Formula & Space group & System & Theory & Remark & Result \\
\hline
hydroxylated α-quartz SiO$_2$(0001) surface with a geminal silanol density of 9.7 OH/nm² & - & etch step (*O)2SiF2 + HCl(g) → (*O)SiClF2 + *OH (HCl breaking the Si-O back bond), 1.44 nm² cell & ωB97M-V//r2SCAN+rVV10 & r2SCAN+rVV10 missed its lab check on barriers; a higher saddle may lie on the way; the saddle covers only a later part of the step & barrier height measured from the adsorbed state 1.67 eV; E$_{TS}$ relative to the separated reactants 1.19 eV \\
an isolated pair of neutral S and K atoms & - & lowest electronic state found & scalar-relativistic r2SCAN & - & excitation energy from the lowest to the next electron configuration found at 0.45 Å 1 eV; excitation energy from the lowest to the next electron configuration found at 0.7 Å 0.82 eV; excitation energy from the lowest to the next electron configuration found at 0.8 Å 0.19 eV; excitation energy from the lowest to the next electron configuration found at 0.9 Å 0.87 eV; excitation energy from the lowest to the next electron configuration found at 1 Å 0.10 eV; excitation energy from the lowest to the next electron configuration found at 1.1 Å 0.74 eV \\
HfO2 & - & recoiling O atom, monoclinic baddeleyite structure, axes a < b < c, β = 99°, bonded to 4 Hf, 192-atom cell at 0 K, kicked about 3° off [010], 48° from pointing at a bonded neighbour, on a line that passes 0.4 Å from the O atom 2.7 Å ahead & r2SCAN molecular dynamics & this method missed its lab check in oxides; may be off, as a trajectory didn't conserve energy well; from the kinematics of one head-on collision with a free atom & threshold Xe ion energy for any lasting displacement damage 61.2 eV; E$_{min}$ of electrons to transfer E$_d$ (any surviving defect) 151 keV \\
B–Br bond cleavage in adsorbed BBr on W(110), leaving B* and Br* & - & - & RPBE//rev-vdW-DF2 & not checked against measurements & ΔE$_{rxn}$ (species adsorbed separately) -0.52 eV \\
bare amorphous InGaZnO4 & - & Si atom (in Cl5Si2; bonded to 2 Cl and Si, and to O of the surface) of reacted Si2Cl6 (split into Cl5Si2 (on O and Zn) and Cl (on Ga)), coverage 0.86 per nm² & r2SCAN ΔSCF on r2SCAN+rVV10 geometries & not checked against measurements; one small patch, and a learned potential made the glass; other products may be lower & Si 2p3/2 core-electron binding energy shift (ΔCEBE) relative to Si bound to 3 Cl and Si in an isolated Si$_2$Cl$_6$ molecule -0.92 eV; Si 2p3/2 chemical shift in the initial-state approximation, referenced to silicon bonded to 3 Cl and one Si in the free Si$_2$Cl$_6$ molecule -0.07 eV; final-state contribution to the Si 2p3/2 core-level shift relative to Si bonded to 3 Cl and Si in gas-phase Si$_2$Cl$_6$ -0.85 eV \\
elemental silicon & - & divacancy (V2) (V$_\text{Si}$–V$_\text{Si}$), charge +1, spin 1/2, about C2h symmetry, nucleus: Si with 4 Si at 2.35 to 2.38 Å, 3.81 Å from the atom with the most spin, mean of 4 alike & HSE06 & the ground state is unsure; not the lowest state that a search found; the isotropic part lacks core polarization & ²⁹Si principal hyperfine coupling constant (smallest in magnitude) -13.6 MHz; ²⁹Si principal hyperfine coupling constant (intermediate in magnitude) -14.3 MHz; ²⁹Si principal hyperfine coupling constant of largest magnitude -18.7 MHz \\
dual cation-doped m-ZrO$_2$ (P21/c) with Ga on 3.12% and Sc on 3.12% of cation sites and charge-compensating vacancies on 1.56% of O sites & - & stress-free, one quasi-random Zr30GaScO63 cell & r2SCAN+rVV10 & not checked against measurements & energy referenced to the polar Pca21 structure -31.5 meV per formula unit \\
gas-phase reaction Rh(CH2CHCH2)3 → Rh(CH2CHCH2) + CH2CHCH2CH2CHCH2 & - & - & optB88-vdW//PBE0-D3(BJ) & the same calculation in ωB97M-V missed its lab check on main-group barriers; the saddle lies below the separated products & activation enthalpy ΔH‡ at 298 K, one step 114.1 kJ mol⁻¹ \\
marcasite-type copper diselenide & - & r2SCAN structure, axes c < a < b & LAK & - & ⟨v$_F$⟩ 5.96 ×10⁵ m/s \\
nickel monoaluminide & Pm-3m, cubic & unsupported (110) film with a thickness of 3.04 nm, made, 15 atomic layers, with 8.6 O atoms/nm² adsorbed in an ordered layer on the top face, 300 K, current along [001], by projection on atomic spheres & r²SCAN & - & layer-resolved ballistic conductance fraction (layer 12 from the top, mixed Al–Ni plane) 6.7 %; layer-resolved ballistic conductance fraction (layer 13 from the top, mixed Al–Ni plane) 7.3 %; layer-resolved ballistic conductance fraction (layer 14 from the top, mixed Al–Ni plane) 7.3 %; layer-resolved ballistic conductance fraction (layer 15 from the top, mixed Al–Ni plane) 8.1 % \\
AlCl2 adsorbed on Ni(111) & - & - & optB88-vdW//rev-vdW-DF2 & the same calculation in rev-vdW-DF2 missed its lab check; some starts fell apart, so it may be short-lived & formation energy with Al(s), HCl(g) and H$_2$(g) as reference states -3.92 eV \\
the gas-phase dissociation AcOnBu⁻ (in loosely held pieces) → CH3CH2CH2CHOC(O)CH3 + H⁻ & - & parent molecule: butyl acetate & ωB97M-V//ωB97X-D3(BJ) & not checked against measurements; the ion is at best metastable & dissociation energy D_0 3.12 eV \\